Calculated properties

1. W diffusion along the Σ13 (31-40)[0001] symmetric tilt grain boundary in hcp Ru: PBEsol (remark: the same calculation in r2SCAN missed its lab check) Q = E_f + Em along [0001] (E_f = 0 if no defect must form) 3.19 eV, Q = E_f + Em along [5-720] (E_f = 0 if no defect must form) 3.23 eV
2. P diffusion along the Σ5 (001) twist grain boundary in fcc Ir: PBEsol (remark: the same calculation in r2SCAN missed its lab check) Q = E_f + Em along [310] (E_f = 0 if no defect must form) 2.12 eV, Q = E_f + Em along [-130] (E_f = 0 if no defect must form) 2.11 eV, activation energy difference relative to bulk diffusion, along the easiest direction -0.48 eV, activation energy in the easiest direction minus the bulk value, plus the segregation energy -1.98 eV